DFT-HSE06 run on ZrTiAu (space group I4mm) finished: Debye temperature derived from elastic moduli = 315.1 K
PET-OMAD-S (machine-learned potential) run on Ga2AlSbAs2 (space group Cm) finished: Debye temperature derived from elastic moduli = 303.5 K
PET-OMat-S+D3(BJ) (machine-learned potential) run on Ba3SrSbBr5 (space group Imm2) finished: Debye temperature derived from elastic moduli = 154.9 K
DFT-PBEsol run on TiTa2Mo (space group F-43m) finished: Debye temperature derived from elastic moduli = 266.6 K
DFT-PBEsol run on Zn3NCl2I (space group Pm) finished: Debye temperature derived from elastic moduli = 211.6 K
DFT-r2SCAN run on MnIrTe (space group F-43m) finished: Debye temperature derived from elastic moduli = 215.6 K
DFT-PBEsol run on Sc2TaNbSe8 (space group C2) finished: Debye temperature derived from elastic moduli = 264.0 K
DFT-PBEsol run on BaTeF6 (space group C2/m) finished: Debye temperature derived from elastic moduli = 215.1 K
WC run on MgHgTe2 (space group P3m1) finished: Debye temperature derived from elastic moduli = 149.2 K
PET-OMat-S (machine-learned potential) run on Ag2CdSiSe4 (space group Pmn21) finished: Debye temperature derived from elastic moduli = 185.1 K
PET-OMAD-S (machine-learned potential) run on SrCaLa4C2Sn2 (space group I4/mmm) finished: Debye temperature derived from elastic moduli = 268.6 K
DFT-PBEsol run on ZnSc2Hf (space group P4/mmm) finished: Debye temperature derived from elastic moduli = 305.3 K
PET-OMAD-S (machine-learned potential) run on Zr3Pd4Bi2As2 (space group I-42m) finished: Debye temperature derived from elastic moduli = 233.2 K
DFT-HSE06 run on In3Al3P2Sb4 (space group P3m1) finished: Debye temperature derived from elastic moduli = 275.2 K
vdW-DF2 run on MoRh2Zn (space group P4/mmm) finished: Debye temperature derived from elastic moduli = 374.5 K
DFT-r2SCAN run on Sc3Te2S2 (space group C2/m) finished: Debye temperature derived from elastic moduli = 329.7 K
PET-OMAD-S (machine-learned potential) run on In2Ga2Sb3As (space group P4mm) finished: Debye temperature derived from elastic moduli = 174.6 K
WC run on LaGaSe2 (space group R-3m) finished: Debye temperature derived from elastic moduli = 220.3 K
vdW-DF-C09 run on RbAuF6 (space group R-3) finished: Debye temperature derived from elastic moduli = 228.7 K
DFT-r2SCAN run on InGaPSb (space group P2221) finished: Debye temperature derived from elastic moduli = 279.2 K
DFT-PBEsol run on CoAgSn2 (space group P-3m1) finished: Debye temperature derived from elastic moduli = 262.4 K
PET-OMat-S (machine-learned potential) run on Ga3BP3As (space group Amm2) finished: Debye temperature derived from elastic moduli = 440.1 K
DFT-PBEsol run on NbZn2Ga (space group P4/mmm) finished: Debye temperature derived from elastic moduli = 441.0 K
DFT-PBEsol run on BaPdPt2O6 (space group Cmmm) finished: Debye temperature derived from elastic moduli = 334.5 K
PET-OMat-S (machine-learned potential) run on Y6Pt3AlGa2 (space group C2) finished: Debye temperature derived from elastic moduli = 200.4 K
N12 run on Na2BaSrP2 (space group P-4m2) finished: Debye temperature derived from elastic moduli = 230.8 K
DFT-r2SCAN run on RbAgH3 (space group I4/mmm) finished: Debye temperature derived from elastic moduli = 210.6 K
PET-MAD-S 1.6 (machine-learned potential) run on Al4NP2As (space group Pmm2) finished: Debye temperature derived from elastic moduli = 558.1 K
DFT-PBEsol run on Mg4Hg2Se2TeS3 (space group C2) finished: Debye temperature derived from elastic moduli = 201.3 K, reciprocal of the direction-averaged inverse hole effective mass = 0.388 mₑ
DFT-PBEsol run on RbTlIn2Cl4 (space group P2/m) finished: Debye temperature derived from elastic moduli = 134.0 K
SevenNet-l3i5 (machine-learned potential) run on Ta6SeS (space group Pm-3) finished: Debye temperature derived from elastic moduli = 250.5 K
DFT-HSE06 run on Cs4BeP2 (space group R-3m) finished: Debye temperature derived from elastic moduli = 133.6 K